Formula	Space group	System	Theory	Surface energy [J/m²]
Cs2TlBr5(001) surface	Pnma	CsBr3 termination above Tl	r²SCAN+rVV10	0.2
CaBe2As2(10-12) surface	P-3m1	As termination above Be	DFT-r2SCAN	0.7